Computed values

The v_N (q = 0) defect in N6 Nb1 Ta4 V1 (space group P6̄, No. 174) (36-atom supercell) was studied in r²SCAN, where its density of states within about 0.4 eV of the Fermi level equals 0.190 states/eV per atom, its spin polarisation near the Fermi level equals 15.10 %, its net spin moment of the cell equals 1.31 μB and its largest spin moment on one atom equals 0.916 μB.
Ti11SbAl4C8 (space group Pm) (close pair) was studied in r²SCAN, where its density of states within about 0.4 eV of the Fermi level equals 0.345 states/eV per atom and its interaction energy of the pair (negative for attraction) equals 0.165 eV.
The O_N defect (site 2 of 4) in C1 Hf2 N4 Ti3 (space group I4mm, No. 107) (1 out of 20) was studied in r²SCAN+D3(BJ), where its density of states within about 0.4 eV of the Fermi level equals 0.359 states/eV per atom.
Ag2 Au3 Cu12 Zn10 (space group C2, No. 5) (two widely spaced dopants) was studied in HISS (remark: doubtful), where its density of states within about 0.4 eV of the Fermi level equals 0.243 states/eV per atom.
Al5 Co1 Cu3 (space group C2, No. 5) was studied in TM, where its density of states within about 0.4 eV of the Fermi level equals 0.480 states/eV per atom, its spin polarisation near the Fermi level equals -26.00 % and its largest spin moment on one atom equals 1.441 μB.
Within SOGGA, the Al_Ge defect (site 2 of 3) in Ge6 Ni6 Zr1 (space group P3̄1m, No. 162) (1 out of 18) is found to have a density of states within about 0.4 eV of the Fermi level of 0.642 states/eV per atom.
Within HSE03, Al6 Cu1 Ni1 Pt2 (space group P3m1, No. 156) is found to have a density of states within about 0.4 eV of the Fermi level of 0.180 states/eV per atom.
The Se_As defect in Ag2 As1 S4 Zn1 (space group I4̄, No. 82) (1 out of 4) was studied in r²SCAN (remark: doubtful: the cells may differ in a second way, such as a distortion that only some of them made, so their differences needn't come from the stated change), where its density of states within about 0.4 eV of the Fermi level equals 0.179 states/eV per atom.
Within PBEsol, TaWN (space group P4/nmm) is found to have a density of states within about 0.4 eV of the Fermi level of 0.272 states/eV per atom, a shear modulus (Hill average) of 191.9 GPa, a Young's modulus (Hill average) of 485.5 GPa, an elastic constant C11 of 606.2 GPa, an elastic constant C12 of 233.9 GPa and an elastic constant C13 of 206.9 GPa.
Within r²SCAN, the S_Br defect (site 1 of 2) in B1 Br3 Cl2 Sc4 (space group P1̄, No. 2) (1 out of 9) is found to have a density of states within about 0.4 eV of the Fermi level of 0.372 states/eV per atom.
Ir1 Pd1 Sr4 (space group C2/c, No. 15) was studied in r²SCAN, where its density of states within about 0.4 eV of the Fermi level equals 0.483 states/eV per atom.
Within HISS, the Nbᵢ (q = 0) defect in Ba5 Li1 Nb4 O15 (space group R3̄m, No. 166) (25-atom supercell) is found to have a density of states within about 0.4 eV of the Fermi level of 0.236 states/eV per atom.
Within HSE06, Ti6Ru5Ir (space group Immm) is found to have a density of states within about 0.4 eV of the Fermi level of 0.239 states/eV per atom.
Within LDA, Ca3 La1 Mg4 (space group P4/mmm, No. 123) is found to have a density of states within about 0.4 eV of the Fermi level of 0.971 states/eV per atom.
The Te_Pt (q = 0) defect in Pt3 Se1 Te5 (space group P31m, No. 157) (27-atom supercell) was studied in SOGGA (remark: doubtful: it relaxed to a cell whose proportions differ from the given one's by over 8%), where its density of states within about 0.4 eV of the Fermi level equals 0.419 states/eV per atom.
Within HISS, a neutral Al-on-Nb antisite (site 2 of 2) in Ti3Nb2Ru6Al (space group Pmm2) (24-atom cell) is found to have a density of states within about 0.4 eV of the Fermi level of 0.106 states/eV per atom.
Within PBEsol, the W_Nb defect in CuAu-type NbIr (4.17% W-doped) is found to have a density of states within about 0.4 eV of the Fermi level of 0.801 states/eV per atom.
Ga7 Pd1 Y2 (space group P4mm, No. 99) was studied in HSE06, where its density of states within about 0.4 eV of the Fermi level equals 0.236 states/eV per atom.
Within r²SCAN, the Ga_Al defect in Al1 Co1 Cu1 Ni1 (space group F4̄3m, No. 216) (1 out of 8) is found to have a density of states within about 0.4 eV of the Fermi level of 0.821 states/eV per atom.
Within LDA, Cu2 Ge1 S3 (space group Imm2, No. 44) is found to have a density of states within about 0.4 eV of the Fermi level of 0.136 states/eV per atom.
Within HSE06, the V_La (q = 0) defect in Au1 La2 Rh2 (space group Cmmm, No. 65) (25-atom supercell) is found to have a density of states within about 0.4 eV of the Fermi level of 0.404 states/eV per atom.
Within r²SCAN, As3 Ge1 La2 Pd4 (space group P4̄m2, No. 115) is found to have a density of states within about 0.4 eV of the Fermi level of 0.409 states/eV per atom.
Within HSE06, Ti substituting for Hf in MgHfPd2 (space group Fm-3m) (1 in 8) is found to have a density of states within about 0.4 eV of the Fermi level of 0.509 states/eV per atom.
Within PBEsol, the V_Au (q = 0) defect (next to 1 Au, 1 In and 6 Sn) in Au3 In3 Pd1 Sn3 (space group P3m1, No. 156) (30-atom supercell) is found to have a density of states within about 0.4 eV of the Fermi level of 0.364 states/eV per atom.